DFT results

formula	system	functional	remark	energy referenced to 4 perovskite CaZrO$_{3}$ + 1 NaCl-type CaO [meV per formula unit]
Ruddlesden-Popper Ca5Zr4O13	stress-free	HSE06 on r²SCAN+rVV10 geometries	not checked against measurements	189.8